{"formula": "the fourth transition state in the aqueous cleavage of the Si-O bond of Si(OH)2F-OSi(OH)3 (a cluster model of SiO2) by HF", "case": "1 further explicit water, etchant at 1 mol/L, associative path; at this point: Si-O breaks", "xc": "ωB97M-V/SMD//B3LYP-D4", "Si-O Wiberg bond order (bond to the leaving group)": 0.22, "intrinsic atomic orbital charge on the central Si [e]": 2.02, "intrinsic atomic orbital charge on the leaving O [e]": -0.88}
{"formula": "Int-1 of the acidic (H3O⁺) hydrolysis of Si–O in the SiO2 model cluster SiF3–OSi(OH)3 (aqueous)", "case": "2 further explicit waters, etchant at 1 mol/L, associative path; at this point: adduct", "xc": "ωB97M-V/SMD//B3LYP-D4", "Si-O Wiberg bond order (bond to the leaving group)": 0.69, "intrinsic atomic orbital charge on the central Si [e]": 2.06, "intrinsic atomic orbital charge on the leaving O [e]": -1.03}
{"formula": "second intermediate in the aqueous cleavage of the Si-O bond of Si(OSiH3)3-OH (a cluster model of SiO2) by HO2⁻ (keeping its O-O bond)", "case": "3 further explicit waters, etchant at 1 mol/L, associative path; at this point: adduct", "xc": "ωB97M-V/SMD//B3LYP-D4", "Si-O Wiberg bond order (bond to the leaving group)": 0.40, "intrinsic atomic orbital charge on the central Si [e]": 1.85, "intrinsic atomic orbital charge on the leaving O [e]": -0.74}
{"formula": "first transition state in the aqueous cleavage of the Si-O bond of Si(CH2CH2CF3)(OH)2-OSiH3 (a cluster model of a low-k film or a silane's monolayer) by HF2⁻", "case": "3 further explicit waters, etchant at 1 mol/L, associative path; at this point: Si-F forms", "xc": "ωB97M-V/SMD//B3LYP-D4", "Si-O Wiberg bond order (bond to the leaving group)": 0.60, "intrinsic atomic orbital charge on the central Si [e]": 1.81, "intrinsic atomic orbital charge on the leaving O [e]": -1.02, "Si-F Wiberg bond order (forming bond)": 0.25}
{"formula": "intermediate in the aqueous cleavage of the Si-O bond of Si-OH at a corner of the cage Si4O6, whose other corners bear H (a cluster model of SiO2) by F⁻", "case": "3 further explicit waters, etchant at 1 mol/L, associative path; at this point: adduct", "xc": "ωB97M-V/SMD//B3LYP-D4", "Si-O Wiberg bond order (bond to the leaving group)": 0.72, "intrinsic atomic orbital charge on the central Si [e]": 1.90, "intrinsic atomic orbital charge on the leaving O [e]": -0.86, "Si-F Wiberg bond order (new bond)": 0.51}
{"formula": "intermediate in the aqueous cleavage of the Si-O bond of Si(OH)3-OH by OH⁻", "case": "2 further explicit waters, etchant at 1 mol/L, associative path; at this point: adduct", "xc": "ωB97M-V/SMD//B3LYP-D4", "Si-O Wiberg bond order (bond to the leaving group)": 0.57, "intrinsic atomic orbital charge on the central Si [e]": 1.87, "intrinsic atomic orbital charge on the leaving O [e]": -0.97}
{"formula": "second transition state in the aqueous cleavage of the Si-O bond of Si(OSiH3)3-OSiH3 (a cluster model of SiO2) by OH⁻ with N(CH3)4⁺", "case": "3 further explicit waters, etchant at 1 mol/L, its parts already together, associative path; at this point: Si-O breaks", "xc": "ωB97M-V/SMD//B3LYP-D4", "Si-O Wiberg bond order (bond to the leaving group)": 0.18, "intrinsic atomic orbital charge on the central Si [e]": 1.88, "intrinsic atomic orbital charge on the leaving O [e]": -1.04}
{"formula": "second transition state for Si–O bond cleavage by aqueous F⁻ in the SiO2 cluster model SiF3-OSiH3", "case": "1 further explicit water, etchant at 1 mol/L, associative path; at this point: Si-F forms and H transfer", "xc": "ωB97M-V/SMD//B3LYP-D4", "Si-O Wiberg bond order (bond to the leaving group)": 0.66, "intrinsic atomic orbital charge on the central Si [e]": 2.00, "intrinsic atomic orbital charge on the leaving O [e]": -1.04, "Si-F Wiberg bond order (forming bond)": 0.17}
{"formula": "INT3 of Si-O bond cleavage in the SiF3-OSi(OH)3 cluster model of SiO2 by H3PO4 in aqueous solution", "case": "4 further explicit waters, etchant at 1 mol/L, associative path; at this point: adduct", "xc": "ωB97M-V/SMD//B3LYP-D4", "Si-O Wiberg bond order (bond to the leaving group)": 0.39, "intrinsic atomic orbital charge on the central Si [e]": 1.96, "intrinsic atomic orbital charge on the leaving O [e]": -0.85}
{"formula": "intermediate in the aqueous cleavage of the Si-O bond of Si(OSiH3)3-OH (a cluster model of SiO2) by water (helped by acetic acid)", "case": "3 further explicit waters, etchant at 1 mol/L, associative path; at this point: adduct", "xc": "ωB97M-V/SMD//B3LYP-D4", "Si-O Wiberg bond order (bond to the leaving group)": 0.68, "intrinsic atomic orbital charge on the central Si [e]": 1.87, "intrinsic atomic orbital charge on the leaving O [e]": -0.85}
{"formula": "second activated complex formed as water breaks the Si–O bond of SiF3-OSi(OH)3 (a cluster mimicking SiO2) in an aqueous medium", "case": "1 further explicit water, in pure water, associative path; at this point: H transfer", "xc": "ωB97M-V/SMD//B3LYP-D4", "Si-O Wiberg bond order (bond to the leaving group)": 0.68, "intrinsic atomic orbital charge on the central Si [e]": 2.05, "intrinsic atomic orbital charge on the leaving O [e]": -1.03}
{"formula": "the first transition state in the aqueous cleavage of the Si-O bond of Si(OH)3-OH by HF2⁻", "case": "4 further explicit waters, etchant at 1 mol/L, associative path; at this point: Si-F forms and H transfer", "xc": "ωB97M-V/SMD//B3LYP-D4", "Si-O Wiberg bond order (bond to the leaving group)": 0.71, "intrinsic atomic orbital charge on the central Si [e]": 1.91, "intrinsic atomic orbital charge on the leaving O [e]": -0.89, "Si-F Wiberg bond order (forming bond)": 0.22}
{"formula": "the second intermediate in the aqueous cleavage of the Si-O bond of Si(OSiH3)F2-OSiH3 (a cluster model of SiO2) by HF2⁻", "case": "4 further explicit waters, etchant at 1 mol/L, associative path; at this point: adduct", "xc": "ωB97M-V/SMD//B3LYP-D4", "Si-O Wiberg bond order (bond to the leaving group)": 0.48, "intrinsic atomic orbital charge on the central Si [e]": 1.94, "intrinsic atomic orbital charge on the leaving O [e]": -0.97}
{"formula": "second transition state in the aqueous cleavage of the Si-O bond of Si(OH)3-OH by HF2⁻", "case": "4 further explicit waters, etchant at 1 mol/L, associative path; at this point: H transfer", "xc": "ωB97M-V/SMD//B3LYP-D4", "Si-O Wiberg bond order (bond to the leaving group)": 0.45, "intrinsic atomic orbital charge on the central Si [e]": 1.91, "intrinsic atomic orbital charge on the leaving O [e]": -0.77}
{"formula": "the first transition state in the aqueous cleavage of the Si-O bond of Si(OSi(OH)3)2(OH)-OSi(OH)3 (a cluster model of SiO2) by H3PO4", "case": "3 further explicit waters, etchant at 1 mol/L, associative path; at this point: Si-O forms", "xc": "ωB97M-V/SMD//B3LYP-D4", "Si-O Wiberg bond order (bond to the leaving group)": 0.68, "intrinsic atomic orbital charge on the central Si [e]": 1.91, "intrinsic atomic orbital charge on the leaving O [e]": -1.01, "Si-O Wiberg bond order (forming bond)": 0.22}
{"formula": "the first transition state in the aqueous cleavage of the Si-O bond of Si(OH)3-OB(OH)3⁻ (a cluster model of borosilicate glass) by HF2⁻ with NH4⁺", "case": "3 further explicit waters, etchant at 1 mol/L, its parts already together, associative path; at this point: Si-F forms", "xc": "ωB97M-V/SMD//B3LYP-D4", "Si-O Wiberg bond order (bond to the leaving group)": 0.74, "intrinsic atomic orbital charge on the central Si [e]": 1.91, "intrinsic atomic orbital charge on the leaving O [e]": -0.90, "Si-F Wiberg bond order (forming bond)": 0.20}
{"formula": "the intermediate in the aqueous cleavage of the Si-O bond of Si(C6H5)(OH)2-OSiH3 (a cluster model of a low-k film or a silane's monolayer) by OH⁻", "case": "3 further explicit waters, etchant at 1 mol/L, associative path; at this point: adduct", "xc": "ωB97M-V/SMD//B3LYP-D4", "Si-O Wiberg bond order (bond to the leaving group)": 0.51, "intrinsic atomic orbital charge on the central Si [e]": 1.77, "intrinsic atomic orbital charge on the leaving O [e]": -1.04}
{"formula": "the third transition state in the aqueous cleavage of the Si-O bond of Si(OH)2F-OSiH3 (a cluster model of SiO2) by OH⁻", "case": "6 further explicit waters, etchant at 1 mol/L, associative path; at this point: 2 H transfers", "xc": "ωB97M-V/SMD//B3LYP-D4", "Si-O Wiberg bond order (bond to the leaving group)": 0.67, "intrinsic atomic orbital charge on the central Si [e]": 1.90, "intrinsic atomic orbital charge on the leaving O [e]": -1.02}
{"formula": "first transition state in the wet etching of SiO2 by F⁻(aq), modeled as Si-O bond breaking in the Si(OH)2F-OSiH3 cluster", "case": "no further explicit waters, etchant at 1 mol/L, associative path; at this point: Si-F forms", "xc": "ωB97M-V/SMD//B3LYP-D4", "Si-O Wiberg bond order (bond to the leaving group)": 0.72, "intrinsic atomic orbital charge on the central Si [e]": 2.00, "intrinsic atomic orbital charge on the leaving O [e]": -1.02, "Si-F Wiberg bond order (forming bond)": 0.08}
{"formula": "the intermediate in the aqueous cleavage of the Si-O bond of SiH2(GeH3)-OH (a cluster model of SiGe) by water (helped by H3PO4)", "case": "3 further explicit waters, etchant at 1 mol/L, associative path; at this point: adduct", "xc": "ωB97M-V/SMD//B3LYP-D4", "Si-O Wiberg bond order (bond to the leaving group)": 0.47, "intrinsic atomic orbital charge on the central Si [e]": 0.84, "intrinsic atomic orbital charge on the leaving O [e]": -0.73}